Computed values

crystal, system, method, remark, lattice thermal conductivity perpendicular to the c axis at room temperature [W/m-K], phonon thermal conductivity parallel to the c-axis at room temperature [W/m-K]
4H-carborundum, "Li incorporated on the Si sublattice (Li_Si), 4H polytype, quasi-cubic (k) Si site, neutral, 3 unpaired electrons, 1e20 defects/cm³", HSE06 (partly with r2SCAN force constants) + T-matrix and Boltzmann transport, "the same calculation in r2SCAN missed its lab check; leaves out scattering by the defect's spin or reorientation; the change in the bonds probably reaches beyond the atoms calculated; from a small supercell, whose images affect the defect strongly", 201, 175